Computed values

| Compound | Space group | System | Theory | Remark | Result |
|---|---|---|---|---|---|
| RuO2 | P42/mnm | S trapped at a vacancy of Ru, S next to 3 O, including the vacancy's formation, S taken from S2 gas, removed Ru referred to the pure element | r2SCAN+rVV10 on rescaled r2SCAN geometries | not checked against measurements; run without spin, though r2SCAN would give the crystal moments | E_sol (no ZPE) 1.95 eV; ZPE-corrected solution energy (ZPE from r2SCAN) 2.02 eV |
| an extra In atom in densified amorphous SiO2 | - | charge +2, Fermi level at mid-gap, mean over cells' lowest sites | r²SCAN | not checked against measurements; the glass is a bond-switching model | heat of solution relative to bulk In 3.37 eV; solution energy relative to a free In atom 0.98 eV |
| MoP | P-6m2 | one B atom captured by the Mo monovacancy, 3 P and 3 Mo around B, counting Mo vacancy formation relative to pure Mo, B chemical potential set by its α-rhombohedral phase | RPBE on rescaled r2SCAN geometries | not checked against measurements | E_sol (no ZPE) 3.69 eV |
| NbC | Fm-3m | silicon-for-niobium substitution (Si_Nb), chemical potentials bounded by the elemental phases or spontaneous vacancy formation, competing compounds not considered | r²SCAN | not checked against measurements | Si impurity formation energy in the Nb-rich limit, referenced to bulk Si 2.27 eV; Si impurity formation energy in the C-rich limit, referenced to bulk Si 2.20 eV |
| Au | Fm-3m | Fe on Au's site | RPBE on r2SCAN geometries | not checked against measurements | heat of solution of Fe from bulk iron 0.50 eV |
| IrO2 | P4_2/mnm | bismuth-for-oxygen substitution (Bi_O), chemical potentials bounded by the elemental phases or spontaneous vacancy formation, competing compounds not considered | r²SCAN | not checked against measurements | Bi impurity formation energy in the Ir-rich limit, referenced to bulk Bi 7.61 eV; Bi impurity formation energy in the O-rich limit, referenced to bulk Bi 9.04 eV |
| TiSi2 | Cmcm | palladium-for-titanium substitution (Pd_Ti) | r²SCAN | not checked against measurements | solution energy of Pd relative to bulk Pd and bulk Ti 2.73 eV |
| W | Pm-3n | chromium at a substitutional site (Cr_W), lowest-energy inequivalent site | r²SCAN | not checked against measurements | heat of solution of Cr from bulk chromium 0.57 eV |
| Ni2Si | Pnma | Pd on Si's site, rich limits set by the pure elements or spontaneous vacancies, ignoring other compounds | RPBE on r2SCAN geometries | not checked against measurements | Pd impurity formation energy in the Ni-rich limit, referenced to bulk Pd 0.14 eV; Pd impurity formation energy in the Si-rich limit, referenced to bulk Pd 1.68 eV |
| amorphous La2Si2O7 | - | one Ar atom, at one cell's lowest site, centred 2.51 Å from the nearest atom of the undisturbed glass, closest contact Ar to O 2.65 Å | rev-vdW-DF2 on r2SCAN+rVV10 geometries | not checked against measurements; a learned potential made the glass | E_sol (vs. free gas, < 0 if bound) 0.80 eV |
| IrSi | Pnma | Rh on Si's site, rich limits set by the pure elements or spontaneous vacancies, ignoring other compounds | optB86b-vdW on r2SCAN geometries | not checked against measurements | Rh impurity formation energy in the Ir-rich limit, referenced to bulk Rh 1.74 eV; Rh impurity formation energy in the Si-rich limit, referenced to bulk Rh 3.03 eV |
| W2C | P-31m | palladium-for-carbon substitution (Pd_C), most favorable crystallographically distinct site, rich conditions limited only by the pure elements or spontaneous vacancies, no other intermetallics or compounds included | optB86b-vdW on r2SCAN geometries | not checked against measurements | Pd impurity formation energy in the W-rich limit, referenced to bulk Pd 4.66 eV; Pd impurity formation energy in the C-rich limit, referenced to bulk Pd 4.81 eV |
| amorphous-phase As2Se3 | - | one CH4 molecule, at the minimum-energy site of one simulation cell, centre 2.72 Å from the closest atom of the guest-free glass, closest contact H···Se = 3.02 Å | PBE0-D3(BJ) on r2SCAN+rVV10 geometries | not checked against measurements; a learned potential made the glass | E_sol (vs. free gas, < 0 if bound) -0.33 eV |
| amorphous Zr2Al2O7 with one added Sn atom | - | charge state +3, E_F at midgap, averaged over the lowest-energy site of each cell | r²SCAN | not checked against measurements; a learned potential made the glass | heat of solution relative to bulk Sn 2.01 eV; solution energy relative to a free Sn atom -1.12 eV |
| Ti2AlN | P6_3/mmc | bismuth-for-titanium substitution (Bi_Ti) | optB86b-vdW on r2SCAN geometries | not checked against measurements | solution energy of Bi relative to bulk Bi and bulk Ti 4.73 eV |
| Mo3Si | Pm-3n | chromium-for-silicon substitution (Cr_Si) | r²SCAN | not checked against measurements | solution energy of Cr relative to bulk Cr and bulk Si 2.08 eV |